Relaxed structures from a DFT study of a neutral Se atom on As's site in clean AlAs(110)

They can include metastable forms and reference structures, such as a clean host or a free molecule. Learned potentials proposed many of the starting structures, and made any amorphous part.

A slab (Al54As53H12Se, net moment 1 μB), relaxed in r2SCAN+rVV10 with the first 24 atoms held:
120
Lattice="12.0183 0 0 0 11.331 0 0 0 30" pbc="T T F"
H 0 0.912 6
H 4.006 0.912 6
H 8.012 0.912 6
H 2.003 3.366 6.041
H 6.009 3.366 6.041
H 10.015 3.366 6.041
H 0 6.578 6
H 4.006 6.578 6
H 8.012 6.578 6
H 2.003 9.031 6.041
H 6.009 9.031 6.041
H 10.015 9.031 6.041
Al 0 0 7.29
Al 4.006 0 7.29
Al 8.012 0 7.29
As 2.003 4.249 7.29
As 6.009 4.249 7.29
As 10.015 4.249 7.29
Al 0 5.665 7.29
Al 4.006 5.665 7.29
Al 8.012 5.665 7.29
As 2.003 9.915 7.29
As 6.009 9.915 7.29
As 10.015 9.915 7.29
As 0 1.34 9.325
As 4.006 1.34 9.325
As 8.012 1.34 9.324
Al 2.003 2.753 9.257
Al 6.009 2.753 9.257
Al 10.015 2.754 9.257
As 0 7.006 9.324
As 4.006 7.006 9.323
As 8.012 7.006 9.325
Al 2.003 8.419 9.257
Al 6.009 8.419 9.257
Al 10.015 8.419 9.257
As 2.003 4.168 11.272
As 6.009 4.168 11.275
As 10.015 4.169 11.274
Al 0 5.583 11.307
Al 4.006 5.584 11.306
Al 8.012 5.584 11.309
As 2.003 9.834 11.274
As 6.009 9.834 11.274
As 10.015 9.833 11.274
Al 0 11.249 11.309
Al 4.007 11.249 11.311
Al 8.012 11.249 11.309
As 0 1.339 13.302
As 4.007 1.338 13.306
As 8.012 1.34 13.302
Al 2.004 2.754 13.284
Al 6.009 2.755 13.289
Al 10.015 2.754 13.286
As 0.001 7.005 13.3
As 4.006 7.004 13.298
As 8.011 7.003 13.303
Al 2.004 8.421 13.287
Al 6.009 8.421 13.287
Al 10.015 8.419 13.285
As 2.005 4.169 15.294
As 6.008 4.167 15.301
As 10.015 4.168 15.296
Al 0 5.583 15.293
Al 4.008 5.587 15.294
Al 8.011 5.585 15.3
As 2.004 9.835 15.298
As 6.009 9.835 15.297
As 10.014 9.836 15.293
Al 0 11.249 15.297
Al 4.007 11.252 15.304
Al 8.011 11.251 15.297
As 4.008 1.338 17.307
As 8.012 1.339 17.293
As 12.016 1.339 17.294
Al 2.002 2.752 17.3
Al 6.012 2.759 17.318
Al 10.013 2.756 17.307
As 4.008 7.005 17.286
As 8.013 7.011 17.292
As 12.016 7.015 17.281
Al 2.009 8.423 17.309
Al 6.008 8.425 17.309
Al 10.013 8.43 17.307
As 2 4.18 19.304
As 6.015 4.158 19.336
As 10.01 4.151 19.33
Al 4.02 5.593 19.29
Al 8.011 5.586 19.279
Al 12.002 5.583 19.257
As 1.999 9.819 19.332
As 6.015 9.815 19.334
As 10.013 9.82 19.332
Al -0.001 11.247 19.283
Al 4.01 11.238 19.297
Al 8.01 11.252 19.286
As 4.026 1.333 21.325
As 0.012 1.357 21.299
As 7.992 1.36 21.292
Al 2.041 2.747 21.295
As 0.001 7.041 21.256
As 3.999 7.048 21.272
As 8.007 7.008 21.297
Al 5.991 2.821 21.434
Al 10.008 2.764 21.386
Al 2.007 8.47 21.417
Al 6.014 8.455 21.417
Al 9.997 8.455 21.406
Al 4.111 5.008 22.537
Al 11.884 5.193 22.76
Al 0.003 10.815 22.837
Al 4.009 10.774 22.837
Al 8.01 10.829 22.834
Al 7.986 5.156 22.854
Se 1.95 4.107 23.372
As 9.995 3.971 23.545
As 10.014 9.675 23.536
As 6.017 4.001 23.61
As 1.991 9.662 23.562
As 6.025 9.664 23.556

A slab (Al54As53H12Se, net moment 1 μB), relaxed in r2SCAN+rVV10 with the first 24 atoms held:
120
Lattice="12.0183 0 0 0 11.331 0 0 0 30" pbc="T T F"
H 0 0.912 6
H 4.006 0.912 6
H 8.012 0.912 6
H 2.003 3.366 6.041
H 6.009 3.366 6.041
H 10.015 3.366 6.041
H 0 6.578 6
H 4.006 6.578 6
H 8.012 6.578 6
H 2.003 9.031 6.041
H 6.009 9.031 6.041
H 10.015 9.031 6.041
Al 0 0 7.29
Al 4.006 0 7.29
Al 8.012 0 7.29
As 2.003 4.249 7.29
As 6.009 4.249 7.29
As 10.015 4.249 7.29
Al 0 5.665 7.29
Al 4.006 5.665 7.29
Al 8.012 5.665 7.29
As 2.003 9.915 7.29
As 6.009 9.915 7.29
As 10.015 9.915 7.29
As 0 1.34 9.325
As 4.006 1.34 9.325
As 8.012 1.34 9.325
Al 2.003 2.754 9.257
Al 6.009 2.754 9.257
Al 10.015 2.754 9.257
As 0 7.006 9.324
As 4.006 7.006 9.324
As 8.012 7.006 9.324
Al 2.003 8.419 9.256
Al 6.009 8.419 9.256
Al 10.015 8.419 9.257
As 2.003 4.168 11.274
As 6.009 4.168 11.274
As 10.015 4.168 11.274
Al 0 5.584 11.309
Al 4.006 5.583 11.308
Al 8.013 5.584 11.309
As 2.003 9.834 11.272
As 6.009 9.834 11.272
As 10.015 9.834 11.273
Al 0 11.249 11.31
Al 4.006 11.249 11.309
Al 8.012 11.249 11.31
As 0 1.339 13.304
As 4.006 1.339 13.303
As 8.012 1.339 13.304
Al 2.003 2.754 13.287
Al 6.01 2.754 13.287
Al 10.015 2.755 13.288
As 4.006 7.005 13.3
As 8.013 7.004 13.302
As 12.017 7.004 13.302
Al 2.002 8.42 13.284
Al 6.01 8.42 13.284
Al 10.015 8.422 13.287
As 2.002 4.167 15.298
As 6.011 4.167 15.298
As 10.015 4.163 15.301
Al 4.006 5.581 15.292
Al 8.014 5.583 15.297
Al 12.016 5.583 15.297
As 2.003 9.836 15.292
As 6.01 9.836 15.292
As 10.015 9.838 15.296
Al 0 11.255 15.303
Al 4.006 11.253 15.3
Al 8.012 11.255 15.303
As 0.003 1.34 17.304
As 4.006 1.348 17.294
As 8.009 1.34 17.304
Al 2.003 2.764 17.318
Al 6.01 2.764 17.318
Al 10.015 2.757 17.322
As 4.006 7.012 17.285
As 8.016 7.006 17.29
As 12.015 7.006 17.29
Al 1.998 8.422 17.298
Al 6.015 8.422 17.298
Al 10.015 8.428 17.307
Al 4.006 5.542 19.228
As 10.015 4.147 19.343
As 1.996 4.161 19.344
As 6.017 4.161 19.344
Al 8.022 5.588 19.282
Al 12.009 5.588 19.282
As 2.015 9.824 19.313
As 5.997 9.824 19.313
As 10.015 9.817 19.327
Al 4.006 11.279 19.298
Al 8.016 11.253 19.302
Al 12.015 11.253 19.302
As 0.016 1.364 21.303
As 4.006 1.386 21.303
As 7.996 1.364 21.303
As 0.004 7.008 21.297
Se 4.006 6.984 21.26
As 8.008 7.008 21.297
Al 2.012 2.827 21.449
Al 6.001 2.827 21.449
Al 10.015 2.775 21.428
Al 10.015 8.446 21.401
Al 1.972 8.471 21.374
Al 6.04 8.471 21.374
Al 4.006 10.846 22.829
Al 8.014 10.825 22.829
Al 12.016 10.825 22.829
Al 0.006 5.159 22.882
Al 8.006 5.159 22.882
Al 4.006 5.441 23.357
As 1.999 4.042 23.548
As 6.014 4.042 23.548
As 10.015 4.014 23.546
As 2.018 9.648 23.508
As 5.995 9.648 23.508
As 10.015 9.671 23.534

A slab (Al54As53H12Se, net moment 1 μB), relaxed in r2SCAN+rVV10 with the first 24 atoms held:
120
Lattice="12.0183 0 0 0 11.331 0 0 0 30" pbc="T T F"
H 0 0.912 6
H 4.006 0.912 6
H 8.012 0.912 6
H 2.003 3.366 6.041
H 6.009 3.366 6.041
H 10.015 3.366 6.041
H 0 6.578 6
H 4.006 6.578 6
H 8.012 6.578 6
H 2.003 9.031 6.041
H 6.009 9.031 6.041
H 10.015 9.031 6.041
Al 0 0 7.29
Al 4.006 0 7.29
Al 8.012 0 7.29
As 2.003 4.249 7.29
As 6.009 4.249 7.29
As 10.015 4.249 7.29
Al 0 5.665 7.29
Al 4.006 5.665 7.29
Al 8.012 5.665 7.29
As 2.003 9.915 7.29
As 6.009 9.915 7.29
As 10.015 9.915 7.29
As 0 1.341 9.325
As 4.006 1.341 9.325
As 8.012 1.34 9.324
Al 2.003 2.754 9.258
Al 6.01 2.754 9.257
Al 10.015 2.754 9.257
As 0 7.005 9.324
As 4.006 7.005 9.324
As 8.012 7.006 9.324
Al 2.003 8.419 9.257
Al 6.009 8.419 9.257
Al 10.015 8.419 9.257
As 2.003 4.169 11.276
As 6.01 4.168 11.273
As 10.014 4.168 11.273
Al 4.008 5.583 11.309
Al 8.012 5.586 11.31
Al 12.017 5.583 11.309
As 2.003 9.833 11.274
As 6.009 9.834 11.273
As 10.016 9.834 11.273
Al 0 11.249 11.309
Al 4.006 11.249 11.309
Al 8.012 11.248 11.308
As -0.001 1.338 13.303
As 4.007 1.338 13.303
As 8.012 1.333 13.303
Al 2.003 2.749 13.284
Al 6.012 2.752 13.284
Al 10.012 2.752 13.284
As 0 7.006 13.301
As 4.006 7.006 13.301
As 8.012 7.008 13.302
Al 2.003 8.422 13.288
Al 6.009 8.424 13.288
Al 10.016 8.424 13.288
As 2.003 4.181 15.293
As 6.014 4.166 15.292
As 10.01 4.166 15.291
Al 4.019 5.584 15.292
Al 8.012 5.59 15.298
Al 12.006 5.584 15.292
As 2.003 9.834 15.298
As 6.005 9.833 15.301
As 10.019 9.833 15.301
Al 8.012 11.247 15.304
Al 0.002 11.252 15.301
Al 4.004 11.252 15.301
Al 2.003 2.717 17.246
As 4.014 1.343 17.305
As 8.012 1.336 17.296
As 12.01 1.343 17.305
Al 6.02 2.763 17.308
Al 10.005 2.763 17.307
As 0.007 7.001 17.286
As 3.999 7.001 17.286
As 8.012 7.003 17.292
Al 2.003 8.432 17.319
Al 6.013 8.425 17.319
Al 10.012 8.426 17.319
As 6.013 4.137 19.337
As 10.012 4.136 19.337
Se 2.003 4.157 19.316
Al 4.081 5.628 19.299
Al 8.013 5.589 19.294
Al 11.944 5.628 19.297
As 2.003 9.816 19.332
As 6.011 9.817 19.33
As 10.014 9.816 19.331
Al 0 11.234 19.295
Al 4.006 11.234 19.296
Al 8.013 11.246 19.297
As 4.019 1.355 21.281
As 8.012 1.352 21.292
As 12.007 1.355 21.28
As 0.011 7.016 21.298
As 3.996 7.017 21.298
As 8.012 7.016 21.291
Al 6.017 2.796 21.443
Al 10.007 2.795 21.443
Al 2.004 8.47 21.424
Al 6.011 8.456 21.415
Al 10.013 8.455 21.414
Al 2.004 2.722 21.521
Al 4.029 5.111 22.796
Al 8.011 5.134 22.818
Al 11.995 5.114 22.799
Al 0.001 10.788 22.803
Al 4.006 10.785 22.8
Al 8.012 10.792 22.808
As 2.002 4.038 23.546
As 6.008 9.669 23.545
As 10.018 9.669 23.543
As 6.02 4.009 23.572
As 10.005 4.007 23.571
As 2.002 9.677 23.555

A slab (Al54As53H12Se, net moment 1 μB), relaxed in r2SCAN+rVV10 with the first 24 atoms held:
120
Lattice="12.0183 0 0 0 11.331 0 0 0 30" pbc="T T F"
H 0 0.912 6
H 4.006 0.912 6
H 8.012 0.912 6
H 2.003 3.366 6.041
H 6.009 3.366 6.041
H 10.015 3.366 6.041
H 0 6.578 6
H 4.006 6.578 6
H 8.012 6.578 6
H 2.003 9.031 6.041
H 6.009 9.031 6.041
H 10.015 9.031 6.041
Al 0 0 7.29
Al 4.006 0 7.29
Al 8.012 0 7.29
As 2.003 4.249 7.29
As 6.009 4.249 7.29
As 10.015 4.249 7.29
Al 0 5.665 7.29
Al 4.006 5.665 7.29
Al 8.012 5.665 7.29
As 2.003 9.915 7.29
As 6.009 9.915 7.29
As 10.015 9.915 7.29
As 0.001 1.34 9.324
As 4.006 1.34 9.325
As 8.011 1.34 9.324
Al 2.003 2.753 9.257
Al 6.009 2.753 9.257
Al 10.015 2.753 9.256
As -0.001 7.006 9.324
As 4.006 7.006 9.327
As 8.013 7.006 9.324
Al 2.002 8.419 9.257
Al 6.01 8.419 9.257
Al 10.015 8.421 9.258
As 2.002 4.168 11.274
As 6.01 4.168 11.274
As 10.015 4.163 11.274
Al 4.006 5.579 11.31
Al 8.015 5.581 11.306
Al 12.016 5.581 11.306
As 2.003 9.835 11.272
As 6.009 9.835 11.272
As 10.015 9.838 11.272
Al 0.001 11.253 11.312
Al 4.006 11.25 11.311
Al 8.012 11.253 11.312
As 0.004 1.338 13.307
As 4.006 1.338 13.304
As 8.008 1.338 13.307
Al 2.006 2.757 13.289
Al 6.006 2.757 13.289
Al 10.015 2.752 13.291
As 4.006 7.014 13.305
As 8.016 7.001 13.297
As 12.014 7.001 13.297
Al 1.992 8.419 13.28
Al 6.02 8.419 13.28
Al 10.015 8.424 13.285
Al 4.006 5.541 15.244
As 1.996 4.169 15.309
As 6.017 4.169 15.309
As 10.015 4.162 15.298
Al 8.021 5.587 15.295
Al 12.009 5.587 15.295
As 2.011 9.83 15.288
As 6.001 9.83 15.288
As 10.015 9.829 15.294
Al 4.006 11.261 15.309
Al 8.016 11.25 15.309
Al 12.014 11.25 15.309
As 4.006 1.337 17.3
As 8.014 1.335 17.295
As 12.017 1.335 17.295
Al 2.001 2.748 17.326
Al 6.011 2.748 17.326
Al 10.015 2.758 17.324
Se 4.006 7.001 17.296
As 8.015 6.992 17.295
As 12.015 6.992 17.295
Al 10.015 8.436 17.321
Al 1.931 8.475 17.321
Al 6.081 8.475 17.32
As 10.015 4.146 19.335
As 1.985 4.151 19.325
As 6.027 4.151 19.325
Al 8.024 5.582 19.311
Al 12.007 5.582 19.311
As 2.011 9.811 19.342
As 6.001 9.811 19.342
As 10.015 9.811 19.336
Al 8.016 11.241 19.295
Al 12.015 11.241 19.295
Al 4.006 11.252 19.305
Al 4.006 5.505 19.408
As 0.012 1.353 21.281
As 4.006 1.356 21.293
As 8 1.353 21.281
As 4.006 7.035 21.291
As 8.015 7.014 21.301
As 12.015 7.014 21.301
Al 2.013 2.801 21.439
Al 5.999 2.801 21.438
Al 10.015 2.77 21.419
Al 1.994 8.447 21.435
Al 6.018 8.447 21.435
Al 10.015 8.448 21.428
Al -0.001 5.122 22.823
Al 4.006 5.082 22.756
Al 8.013 5.123 22.824
Al 0 10.811 22.817
Al 4.006 10.792 22.805
Al 8.012 10.811 22.818
As 10.015 3.99 23.543
As 1.998 9.677 23.549
As 6.013 9.677 23.549
As 10.015 9.681 23.546
As 1.998 4.013 23.564
As 6.014 4.013 23.564

A slab (Al54As53H12Se, net moment 1 μB), relaxed in r2SCAN+rVV10 with the first 24 atoms held:
120
Lattice="12.0183 0 0 0 11.331 0 0 0 30" pbc="T T F"
H 0 0.912 6
H 4.006 0.912 6
H 8.012 0.912 6
H 2.003 3.366 6.041
H 6.009 3.366 6.041
H 10.015 3.366 6.041
H 0 6.578 6
H 4.006 6.578 6
H 8.012 6.578 6
H 2.003 9.031 6.041
H 6.009 9.031 6.041
H 10.015 9.031 6.041
Al 0 0 7.29
Al 4.006 0 7.29
Al 8.012 0 7.29
As 2.003 4.249 7.29
As 6.009 4.249 7.29
As 10.015 4.249 7.29
Al 0 5.665 7.29
Al 4.006 5.665 7.29
Al 8.012 5.665 7.29
As 2.003 9.915 7.29
As 6.009 9.915 7.29
As 10.015 9.915 7.29
As 0.003 1.337 9.327
As 4.006 1.338 9.325
As 8.009 1.337 9.327
Al 2.005 2.753 9.257
Al 6.008 2.753 9.257
Al 10.015 2.752 9.258
As 4.006 7.018 9.327
As 8.016 7.004 9.322
As 12.014 7.004 9.322
Al 1.99 8.419 9.254
Al 6.022 8.419 9.254
Al 10.015 8.423 9.258
As 1.994 4.166 11.284
As 6.019 4.166 11.284
As 10.015 4.16 11.274
Al 4.006 5.534 11.25
Al 8.023 5.584 11.308
Al 12.008 5.584 11.308
As 2.01 9.831 11.267
As 6.002 9.831 11.267
As 10.015 9.829 11.273
Al 4.006 11.259 11.32
Al 8.017 11.251 11.321
Al 12.013 11.251 11.321
As -0.001 1.332 13.306
As 4.006 1.334 13.307
As 8.013 1.332 13.306
Al 2.002 2.743 13.302
Al 6.01 2.743 13.302
Al 10.015 2.754 13.301
Se 4.006 7 13.3
As 8.016 6.985 13.307
As 12.015 6.985 13.307
Al 10.015 8.431 13.301
Al 1.924 8.474 13.3
Al 6.088 8.474 13.3
As 1.991 4.164 15.291
As 6.021 4.164 15.291
As 10.015 4.159 15.3
Al 8.023 5.582 15.333
Al 12.008 5.582 15.333
As 2.012 9.825 15.31
As 6 9.825 15.31
As 10.015 9.825 15.303
Al 8.016 11.244 15.315
Al 12.014 11.244 15.315
Al 4.006 11.254 15.319
Al 4.006 5.519 15.399
As 0.003 1.334 17.293
As 4.006 1.336 17.298
As 8.009 1.333 17.293
Al 2.004 2.754 17.338
Al 6.009 2.754 17.338
Al 10.015 2.751 17.333
As 4.006 7.016 17.295
As 8.018 7 17.306
As 12.013 7 17.306
Al 1.99 8.418 17.344
Al 6.022 8.418 17.344
Al 10.015 8.425 17.34
As 2.002 4.148 19.335
As 6.01 4.148 19.335
As 10.015 4.142 19.336
Al 4.006 5.565 19.304
Al 8.016 5.568 19.312
Al 12.015 5.568 19.312
As 2.003 9.816 19.337
As 6.01 9.816 19.337
As 10.015 9.818 19.338
Al 0 11.24 19.305
Al 4.006 11.238 19.306
Al 8.012 11.24 19.305
As 4.006 1.35 21.289
As 0.002 1.35 21.289
As 8.011 1.35 21.289
As 4.006 7.017 21.28
As 8.014 7.016 21.291
As 12.017 7.016 21.291
Al 2.004 2.781 21.429
Al 6.008 2.781 21.429
Al 10.016 2.778 21.429
Al 2.002 8.446 21.427
Al 6.01 8.446 21.427
Al 10.016 8.449 21.429
Al -0.001 5.127 22.813
Al 4.006 5.127 22.805
Al 8.012 5.128 22.813
Al 0.001 10.793 22.812
Al 4.006 10.791 22.811
Al 8.012 10.793 22.812
As 2.004 4.008 23.548
As 6.009 4.008 23.547
As 10.015 4.004 23.549
As 2.003 9.67 23.548
As 6.009 9.67 23.547
As 10.015 9.673 23.549
